DFT results

DFT-HSE06 gives an O atom (bonded to 2 Si at 1.64 to 1.66 Å with an angle of 137°; 2.9 Å from the defect's centre; 1.2 Å into the amorphous SiO2 from the interface) at a regular Si-Si bond with added NH (charge 0; 1.4 Å into the Si from the interface) in a stack of model 2 of the SiO₂/Si(001) interface (remark: one small model of the interface) an oxygen partial atomic charge (IAO scheme, ground state) of -0.90 e.
DFT-HSE06 gives an O atom (bonded to 2 Hf at 2.11 to 2.27 Å and 2 Zr at 2.15 to 2.22 Å; 2.5 Å from the defect's centre; 5.0 Å into the orthorhombic Hf0.5Zr0.5O2 from the interface) at an O vacancy (charge 0; 5.7 Å into the orthorhombic Hf0.5Zr0.5O2 from the interface) in a stack of orthorhombic-phase (100) Hf₀.₅Zr₀.₅O₂ on top of a-SiO₂ (remark: one small model of the interface; the alloy is an ordered stand-in) an oxygen partial atomic charge (IAO scheme, ground state) of -0.79 e.
DFT-HSE06 gives an O atom (bonded to 3 Hf at 1.97 to 2.27 Å; 3.6 Å into the amorphous HfO2 from the SiO2/HfO2 interface nearest the channel's lower face) in a stack of HfO₂/SiO₂ bilayer on (001) silicon (remark: one small model of the interface) an oxygen partial atomic charge (IAO scheme, ground state) of -0.74 e.
DFT-HSE06 predicts that an O atom (bonded to 2 Si at 1.62 to 1.63 Å with an angle of 150°; 4.6 Å into the amorphous SiO2 from the interface at the Si face (0001) of 4H-SiC) in a stack of nitrided SiO2 on the polar faces of 4H-SiC (remark: one small model of the interface) has an oxygen partial atomic charge (IAO scheme, ground state) of -0.91 e.
DFT-HSE06 predicts that an O atom (bonded to 1 Si at 1.65 Å, 1 Ga at 1.96 Å and 1 Zn at 2.03 Å; 0.5 Å into the amorphous InGaZnO4 from the interface) in a stack of amorphous InGaZnO₄ capped with amorphous SiO₂ (remark: one small model of the interface) has an oxygen partial atomic charge (IAO scheme, ground state) of -0.95 e.
DFT-HSE06 gives an O atom (bonded to 2 Si at 1.63 to 1.64 Å with an angle of 132°; 6.9 Å from the defect's centre; 6.0 Å into the amorphous SiO2 from the interface) at interstitial H (charge -1; 3.0 Å into the amorphous SiO2 from the interface) in a stack of amorphous SiO₂ capped with amorphous HfO₂ (remark: one small model of the interface; includes a wider rearrangement of the stack) an oxygen partial atomic charge (IAO scheme, ground state) of -0.93 e.
DFT-HSE06 gives an O atom (bonded to 1 Ga at 1.78 Å and 2 Zn at 1.95 to 1.96 Å; 4.0 Å from the defect's centre; 1.3 Å into the amorphous InGaZnO4 from the interface) at an O vacancy with added N (charge +2; spin moment 1 μB; 2.6 Å into the amorphous InGaZnO4 from the interface) in a stack of amorphous InGaZnO₄ capped with amorphous Al₂O₃ (remark: one small model of the interface; includes a wider rearrangement of the stack; atoms move off their sites) an oxygen partial atomic charge (IAO scheme, ground state) of -1.08 e.